PdV2S5 (C2/m) | DFT (r2SCAN) | 4d-projected local density of states at the Fermi level per eV per palladium atom: 0.15 | 3d-projected local density of states at the Fermi level per eV per vanadium atom: 0.45 | 3p-projected local density of states at the Fermi level per eV per sulfur atom: 0.080
BaAg2Au9 (R-3m) | DFT (r2SCAN) | 5d-projected local density of states at the Fermi level per eV per barium atom: 0.35 | 4d-projected local density of states at the Fermi level per eV per silver atom: 0.022 | 5d-projected local density of states at the Fermi level per eV per gold atom: 0.083
Cu2MnGaSe4 (I-4) | DFT (r2SCAN) | 3d-projected local density of states at the Fermi level per eV per copper atom: 0.51 | 3d-projected local density of states at the Fermi level per eV per manganese atom: 0.22 | 4s-projected local density of states at the Fermi level per eV per gallium atom: 0.009 | 4p-projected local density of states at the Fermi level per eV per gallium atom: 0.031 | 4p-projected local density of states at the Fermi level per eV per selenium atom: 0.42
Nb2WS6 (C2/m) | r2SCAN+rVV10 | 5d-projected local density of states at the Fermi level per eV per tungsten atom: 0.77 | 4d-projected local density of states at the Fermi level per eV per niobium atom: 0.51 | 3p-projected local density of states at the Fermi level per eV per sulfur atom: 0.19
ZrFeAs (Pnma) | DFT (r2SCAN) | 4d-projected local density of states at the Fermi level per eV per zirconium atom: 0.42 | 3d-projected local density of states at the Fermi level per eV per iron atom: 0.49 | 4s-projected local density of states at the Fermi level per eV per arsenic atom: 0.007 | 4p-projected local density of states at the Fermi level per eV per arsenic atom: 0.050
La6Ir3As (P21/m) | DFT (r2SCAN) | 5d-projected local density of states at the Fermi level per eV per lanthanum atom: 0.61 | 4f-projected local density of states at the Fermi level per eV per lanthanum atom: 0.058 | 5d-projected local density of states at the Fermi level per eV per iridium atom: 0.10 | 4s-projected local density of states at the Fermi level per eV per arsenic atom: 0.010 | 4p-projected local density of states at the Fermi level per eV per arsenic atom: 0.16
HoCoSn (Pnma) | DFT (r2SCAN) | 5d-projected local density of states at the Fermi level per eV per holmium atom: 0.54 | 3d-projected local density of states at the Fermi level per eV per cobalt atom: 0.72 | 5s-projected local density of states at the Fermi level per eV per tin atom: 0.010 | 5p-projected local density of states at the Fermi level per eV per tin atom: 0.19
Nb5W5Mo2 (C2/m) | DFT (r2SCAN) | 4d-projected local density of states at the Fermi level per eV per niobium atom: 0.45 | 5d-projected local density of states at the Fermi level per eV per tungsten atom: 0.34 | 4d-projected local density of states at the Fermi level per eV per molybdenum atom: 0.36